With r²SCAN, we obtain for CrMnCdS₄ (space group Imma, orthorhombic) a product of resistivity and electron mean free path along the least favourable axis of 82.0 ×10⁻¹⁶ Ω m² and a spin polarization of the current of 100 %.

Calculations on USnTe (space group P4/nmm) with r2SCAN+rVV10 yield a product of resistivity and electron mean free path along the least favourable axis of 160 ×10⁻¹⁶ Ω m².

With r²SCAN, we obtain for AlB2-type Ni₂Th a product of resistivity and electron mean free path along the least favourable axis of 9.44 ×10⁻¹⁶ Ω m².

Calculations on Al₂WTi₅ (space group I4/mmm, tetragonal) with r²SCAN yield a product of resistivity and electron mean free path along the least favourable axis of 30.0 ×10⁻¹⁶ Ω m².

Calculations on GaMn₆CrN₂ (space group P4/mmm, tetragonal) with r²SCAN yield a product of resistivity and electron mean free path along the least favourable axis of 32.9 ×10⁻¹⁶ Ω m² and a spin polarization of the current of 12 %.

With r²SCAN, we obtain for Ga₄AgPd (space group Fddd, orthorhombic) a product of resistivity and electron mean free path along the least favourable axis of 12.7 ×10⁻¹⁶ Ω m².

With r²SCAN, we obtain for Pt₄Mg₇La₃ (space group C2/m, monoclinic) a product of resistivity and electron mean free path along the least favourable axis of 33.7 ×10⁻¹⁶ Ω m².

Calculations on YSc3Ni2 (space group C2/m) with r²SCAN yield a product of resistivity and electron mean free path along the least favourable axis of 37.0 ×10⁻¹⁶ Ω m².

Calculations on Al₃Au₆Eu₂ (space group R-3c, rhombohedral) with r²SCAN yield a product of resistivity and electron mean free path along the least favourable axis of 27.8 ×10⁻¹⁶ Ω m² and a spin polarization of the current of -26 %.

Calculations on ErSi₂ (space group Cmcm, orthorhombic) with r²SCAN yield a product of resistivity and electron mean free path along the least favourable axis of 33.1 ×10⁻¹⁶ Ω m².

Calculations on Sc2MoInC (space group P4/mmm) with r²SCAN yield a product of resistivity and electron mean free path along the least favourable axis of 31.9 ×10⁻¹⁶ Ω m².

Calculations on Zn₃CuNi₂Sc₃ (space group P-62m, hexagonal) with r²SCAN yield a product of resistivity and electron mean free path along the least favourable axis of 14.0 ×10⁻¹⁶ Ω m².

Calculations on ScInGe (space group Cmcm) with r²SCAN yield a product of resistivity and electron mean free path along the least favourable axis of 31.2 ×10⁻¹⁶ Ω m².

Calculations on Nb₂AgSe₄ (space group P3m1, trigonal) with r2SCAN+rVV10 yield a product of resistivity and electron mean free path along the least favourable axis of 65.9 ×10⁻¹⁶ Ω m².

With r²SCAN, we obtain for Cu₂HfY (space group P4/mmm, tetragonal) a product of resistivity and electron mean free path along the least favourable axis of 23.8 ×10⁻¹⁶ Ω m².

Calculations on AgSn2Sb2 (space group C2/m) with r2SCAN+rVV10 yield a product of resistivity and electron mean free path along the least favourable axis of 21.9 ×10⁻¹⁶ Ω m².

Calculations on Zn₆IrNi₂ (space group P-3m1, trigonal) with r²SCAN yield a product of resistivity and electron mean free path along the least favourable axis of 15.6 ×10⁻¹⁶ Ω m².

Calculations on Zn₂CuPt (space group P4/mmm, tetragonal) with r²SCAN yield a product of resistivity and electron mean free path along the least favourable axis of 8.76 ×10⁻¹⁶ Ω m².

Calculations on AuBaSb (space group I4₁md, tetragonal) with r2SCAN+rVV10 yield a product of resistivity and electron mean free path along the least favourable axis of 727 ×10⁻¹⁶ Ω m².

With r²SCAN, we obtain for AuPd₉Nb₂ (space group P4/mmm, tetragonal) a product of resistivity and electron mean free path along the least favourable axis of 64.2 ×10⁻¹⁶ Ω m².

Calculations on Y₈SiP₃Te₄ (space group R-3m, rhombohedral) with r2SCAN+rVV10 yield a product of resistivity and electron mean free path along the least favourable axis of 46.5 ×10⁻¹⁶ Ω m².

With r²SCAN, we obtain for SrMg11Pt (space group C2/m) a product of resistivity and electron mean free path along the least favourable axis of 16.6 ×10⁻¹⁶ Ω m².

With r2SCAN+rVV10, we obtain for AuIrBaSb₂ (space group P4/nmm, tetragonal) a product of resistivity and electron mean free path along the least favourable axis of 29.7 ×10⁻¹⁶ Ω m².

With r²SCAN, we obtain for NiPt3 (space group C2/m) a product of resistivity and electron mean free path along the least favourable axis of 13.0 ×10⁻¹⁶ Ω m² and a spin polarization of the current of 9 %.

Calculations on AlRu₅Ti₄ (space group P4/mmm, tetragonal) with r²SCAN yield a product of resistivity and electron mean free path along the least favourable axis of 34.6 ×10⁻¹⁶ Ω m².

Calculations on Ba4PdPtCl2 (space group P2/m) with r2SCAN+rVV10 yield a product of resistivity and electron mean free path along the least favourable axis of 90.2 ×10⁻¹⁶ Ω m².

Calculations on Sn₅La₈As (space group I-4, tetragonal) with r²SCAN yield a product of resistivity and electron mean free path along the least favourable axis of 72.9 ×10⁻¹⁶ Ω m².

With r²SCAN, we obtain for AgRh₂La₂ (space group Immm, orthorhombic) a product of resistivity and electron mean free path along the least favourable axis of 20.8 ×10⁻¹⁶ Ω m².

Calculations on GaAu₆AgSr₂ (space group C2/m, monoclinic) with r²SCAN yield a product of resistivity and electron mean free path along the least favourable axis of 33.3 ×10⁻¹⁶ Ω m².

With r²SCAN, we obtain for Sr₉Ge₃N₂ (space group P-3m1, trigonal) a product of resistivity and electron mean free path along the least favourable axis of 50.4 ×10⁻¹⁶ Ω m² and a spin polarization of the current of -11 %.

With r²SCAN, we obtain for ZnAuAg₄ (space group Amm2, orthorhombic) a product of resistivity and electron mean free path along the least favourable axis of 11.9 ×10⁻¹⁶ Ω m².

Calculations on In₉Ni₂K (space group P6/mmm, hexagonal) with r²SCAN yield a product of resistivity and electron mean free path along the least favourable axis of 29.4 ×10⁻¹⁶ Ω m².